free-standing (001) slab of polar orthorhombic (Pca21) ZrO2 with 2 cation layers, bulk polarization along c, both surfaces with 2 H2O adsorbed apiece per 27 Å² cell, surface polarity assigned as cleaved
functional: PBEsol on r2SCAN+rVV10 geometries
remark: not checked against measurements; the film left that phase as it relaxed, and what it became depends on the search
slab energy in excess of the bulk crystal and free H2O at 0 K, divided by the total area of both surfaces: -0.249 J/m²
energy with respect to the bulk monoclinic (P21/c) phase and isolated H2O at 0 K: -155.3 meV per cation

elementary step SiClF* + * → SiF* + Cl* on NiSi2(111) with Si termination
functional: RPBE//rev-vdW-DF2
remark: not checked against measurements
reaction energy with each species adsorbed separately: -0.05 eV

amorphous InGaZnO4 (cooled at 3 K/ps), O atom (bonded to 2 In and 2 Ga; 1.99 Å from the defect) at an O vacancy holding two H (charge +2; as one H on metal and a hydroxyl; the missing O was bonded to 3 Ga; nearest metals Ga at 1.6 Å, Ga at 2.1 Å, Ga at 2.7 Å, Ga at 2.9 Å and In at 3.4 Å)
functional: r2SCAN meta-GGA
remark: not checked against measurements; a learned potential made the glass; includes a lasting rearrangement of the glass; without the cell's charged background, about 0.2 eV higher per unit of positive charge; with the core hole its sign may differ
O 1s XPS binding energy shift (initial-state approximation) referenced to the mean of all O sites in the defect-free film: 0.01 eV
initial-state ΔBE(O 1s) vs. the same atom without the defect: 0.49 eV

silicon (Si), nickel substitutional (NiSi)
functional: r2SCAN with HSE06 band edges
remark: less sure for a partly filled d or f shell; this method missed its lab check
trap level E_t − E_v (0/-1): 0.73 eV
trap depth E_c − E_t (0/-1): 0.41 eV
observed: Si (Fd-3m): defect level above the valence band 0.18 eV (for Ni, acceptor, atomic configuration uncertain, Hall effect or DLTS), defect level below the conduction band 0.45 eV (for Ni, substitutional, acceptor (0/-), activation enthalpy, DLTS)

Lu2Cu2In in P4/mbm
functional: r2SCAN meta-GGA
cell length a: 7.354 Å
unit-cell parameter c: 3.640 Å

amorphous SiO2 with 4.1 OH per nm², C atom (in a molecule with no bond to the surface; bonded to H, C and 2 Co) of intact adsorbed dicobalt hexacarbonyl tert-butylacetylene, coverage 0.69 per nm²
functional: PBEsol ΔSCF on r2SCAN+rVV10 geometries
remark: not checked against measurements; one small patch, and a learned potential made the glass; the surface is metastable, as it has a lower form
core-level C 1s binding-energy shift (relative to C bonded to H, C and 2 Co in gaseous CCTBA): -0.64 eV

gaseous Ga(iPrCp)
functional: PBE0-D3(BJ)
r_min(Ga–C), centre to ligand: 2.402 Å
longest center-to-ligand Ga-C distance: 2.428 Å
q(Ga) of the central atom, IAO: 0.25 e
net atomic charge of the central gallium atom by Bader partitioning: 0.49 e

a-In–Ga–Zn–O with cation ratio In:Ga:Zn = 3:1:1, O atom (bonded to 3 In and 1 Ga; 3.62 Å from the defect) at interstitial H (charge -1; as a hydroxyl; nearest metals In at 2.5 Å, Zn at 2.7 Å, In at 2.7 Å, In at 2.8 Å and Zn at 3.1 Å)
functional: r2SCAN meta-GGA
remark: such values missed their lab check; a learned potential made the glass; it may ionize in a larger cell; metals trap two of the electrons, and in HSE06 such forms are almost never as stable as charge +1
C_Q (e²qQ/h) of ¹⁷O: -3.60 MHz
quadrupolar asymmetry parameter η_Q: 0.64

boron nitride (BN) in F-43m, CTB on (111), rotation twin, stretched 3% perpendicular to the twin plane, work against the corresponding constant stress counted
functional: r2SCAN meta-GGA
expansion normal to the fault plane: 0.017 Å
electron potential-energy step across the fault, towards the cation face: 0.039 eV

hydroxylated α-Al2O3(0001), with 15.3 bridging OH per nm², C atom (in C13H17HfO; bonded to H and 2 C; one of 3 alike) of the adsorbed product of the step O-H* + Hf(MeCp)2Me(OMe) → O-Hf(MeCp)2(OMe)* + CH4, coverage 0.73 per nm²
functional: HSE06 ΔSCF on r2SCAN+rVV10 geometries
remark: its lab check passed, but had no case like this; the product may have lower forms
E_B(C 1s) (adsorbate-free surface E_vac = 0, calibrated to one experimental line): 287.16 eV

gaseous ZnEt2(NCMe), name: (acetonitrile)diethylzinc
functional: ωB97M-V//ωB97X-D3(BJ)
energy of the optimised cation relative to the vertically ionised molecule: -0.82 eV

gas-phase reaction MoOCl4 → MoOCl3 + Cl
functional: a collision-limit estimate on CCSD(T)//PBE0-D3(BJ)
remark: not checked against measurements
log10(k∞,max/s⁻¹) at 200 °C: -3.0
log10(k∞,max/s⁻¹) at 300 °C: 0.6
log10(k∞,max/s⁻¹) at 400 °C: 3.2